First-principles data

| Compound | Symmetry | System | Functional | Remark | Result |
|---|---|---|---|---|---|
| Fe$_3$RuY$_2$(10-10) | P6$_3$/mmc, No. 194 | 13.1 Å film | DFT (PBEsol) | - | density of states within about 0.2 eV of the Fermi level 1.090 states/eV per atom; spin polarisation near the Fermi level -16.81 %; largest spin moment on one atom 2.070 μB |
| Pt2ZnGe2 | P-3m1 | - | hybrid DFT (HSE06) | - | density of states within about 0.2 eV of the Fermi level 0.297 states/eV per atom |
| Cu$_3$FeZr$_4$(110) | P4/mmm, No. 123 | 11.3 Å film | hybrid DFT (HSE06) | - | density of states within about 0.2 eV of the Fermi level 0.548 states/eV per atom; spin polarisation near the Fermi level -9.31 %; largest spin moment on one atom 2.438 μB |
| AlCuV | - | thin (001)-oriented layer, about 8 Å thick, with Mn for the outermost Cu | DFT (PBEsol) | - | density of states within about 0.2 eV of the Fermi level 0.815 states/eV per atom; spin polarisation near the Fermi level -12.58 %; largest spin moment on one atom 3.766 μB |
| N$_5$Ti$_6$(110) | C2/m, No. 12 | 12.8 Å film | HISS | - | density of states within about 0.2 eV of the Fermi level 0.353 states/eV per atom |
| WFe2Al | P4/mmm | (110) surface, 16.1 Å film | BLYP | - | density of states within about 0.2 eV of the Fermi level 0.705 states/eV per atom |
| Al$_3$Hf$_3$IrSi$_2$(10-10) | P-62m, No. 189 | 22.7 Å film | MGGAC | - | density of states within about 0.2 eV of the Fermi level 0.492 states/eV per atom |
| BaAg4Sb2 | P42/mnm | (100) surface, 12.7 Å film | HISS | - | density of states within about 0.2 eV of the Fermi level 0.213 states/eV per atom |
| Ge$_2$Ni$_7$Si(100) | I4/mmm, No. 139 | 3.6 Å film | hybrid DFT (HSE06) | - | density of states within about 0.2 eV of the Fermi level 0.519 states/eV per atom |
| Nb3Se2 | I4/mmm | sheet, 1 layer | rVV10 | - | density of states within about 0.2 eV of the Fermi level 0.402 states/eV per atom |
| CSiV$_3$ | Cmcm, No. 63 | - | r2SCAN+rVV10 | - | density of states within about 0.2 eV of the Fermi level 0.576 states/eV per atom |
| HfTa4C5 | I4/m | - | r2SCAN+SOC | - | density of states within about 0.2 eV of the Fermi level 0.276 states/eV per atom |
| L21 GaNbNi$_2$ | - | - | DFT (r2SCAN) | - | density of states within about 0.2 eV of the Fermi level 0.567 states/eV per atom; mean Fermi velocity 3.550 10⁵ m/s |
| Cu$_4$Ge$_4$Ta$_5$(101) | I4/m, No. 87 | 6.9 Å film | HSE12s | - | density of states within about 0.2 eV of the Fermi level 0.373 states/eV per atom |
| Al$_2$C$_2$NbZr$_3$(11-20) | P3m1, No. 156 | 8.1 Å film | hybrid DFT (HSE06) | - | density of states within about 0.2 eV of the Fermi level 0.407 states/eV per atom |
| BaPt$_2$Y | P4/mmm, No. 123 | - | MS-PBEl | - | density of states within about 0.2 eV of the Fermi level 0.434 states/eV per atom; mean Fermi velocity 6.081 10⁵ m/s |
| YVO3 | Pnma | (001) surface, 7.8 Å film | DFT (r2SCAN) | - | density of states within about 0.2 eV of the Fermi level 0.243 states/eV per atom; spin polarisation near the Fermi level 100 %; largest spin moment on one atom 1.644 μB |
| Cu$_2$IrMg$_4$ | - | thin (0001)-oriented layer, about 14 Å thick (on the ordered crystal's own axes), with Cd for the outermost Mg | v2-sregTM | - | density of states within about 0.2 eV of the Fermi level 0.543 states/eV per atom |
| CoFeSi$_2$Sr | I-4m2, No. 119 | - | DFT (r2SCAN) | - | density of states within about 0.2 eV of the Fermi level 0.572 states/eV per atom; shear modulus (Hill average) 68.64 GPa; Young's modulus (Hill average) 159.6 GPa; elastic constant C11 222.8 GPa; elastic constant C12 52.62 GPa; elastic constant C13 40.38 GPa |
| MoPt$_4$(110) | I4/mmm, No. 139 | 5.8 Å film | r2SCAN+SOC | - | density of states within about 0.2 eV of the Fermi level 1.170 states/eV per atom |
| Al$_4$CoPt$_2$(10-11) | R-3m, No. 166 | 10.7 Å film | DFT (r2SCAN) | - | density of states within about 0.2 eV of the Fermi level 0.198 states/eV per atom |
| AgCu(001) | Cmmm, No. 65 | 4.1 Å film | DFT (PBEsol) | doubtful: the k-mesh, or the interpolation on it, may be too coarse | density of states within about 0.2 eV of the Fermi level 0.363 states/eV per atom |
| phi-AgIn2 | I4/mcm | (100) surface, 13.6 Å film | DFT (PBEsol) | - | density of states within about 0.2 eV of the Fermi level 0.441 states/eV per atom |
| Pd$_3$Te$_4$ | R-3m, No. 166 | - | DFT (r2SCAN) | - | density of states within about 0.2 eV of the Fermi level 0.388 states/eV per atom |